We ran r2SCAN+rVV10 on trigonal Tl2Bi2SnO6 (P-3) and found that its bulk modulus is 40 GPa.